First-principles data

Calculations on the Al-Li pair (Al_Zn–Li_Zn) in IGZO (space group P2/m) (ordered cation arrangement, most stable geometry at each charge q) with HSEsol (remark: the supercell may bias an open shell's anisotropy; not checked against measurements) yield a slope of defect formation energy vs. (001) biaxial tensile strain, charge state +1, Fermi level at VBM of 141 meV/% and a dE_f/dε (uniaxial stress ∥ [100], tensile ε > 0, q = +1, EF = E_VBM) of 29 meV/%.

Calculations on the gas-phase dissociation BCl(NMe2)⁺ → B(NMe2)⁺ + Cl with ωB97M-V//ωB97X-D3(BJ) (remark: not checked against measurements) yield a dissociation energy D_0 of 5.80 eV.